First-principles data

amorphous phase of GeS2, reaction Ge-S + H2S → Ge-SH + H-S of one molecule with one Ge-S bond, at one 2.22 Å bond picked as typical, with the attacked Ge bonded to 4 S, and the leaving S to 2 Ge at an angle of 106° to the bond, at the transition state
functional: r2SCAN+rVV10
remark: a learned potential made the glass
imaginary frequency (rest of the glass fixed): 638 cm⁻¹
distance between the attacked Ge and the leaving S: 2.69 Å
Ge–S distance (attacked atom to the molecule's S): 2.41 Å
distance between the S of the molecule and the transferred H: 1.56 Å
internuclear distance r from the migrating H to the leaving-group S: 1.71 Å

hydrogenated amorphous silicon carbide (SiC:H) with 42% H (modelled as Si40C44H60), reaction Si-H + H2S → Si-SH + H2 of one molecule with one Si-H bond, at one 1.48 Å bond picked as typical, with the attacked Si bonded to 1 H, 1 C and 2 Si, and the leaving H to 1 Si, at the transition state
functional: r2SCAN+rVV10
remark: the glass is a bond-switching model
imaginary frequency (rest of the glass fixed): 66 cm⁻¹
distance between the attacked Si and the leaving H: 2.83 Å
Si–S distance (attacked atom to the molecule's S): 3.29 Å
distance between the S of the molecule and the transferred H: 2.47 Å
d(H_leaving–H_transferred): 0.75 Å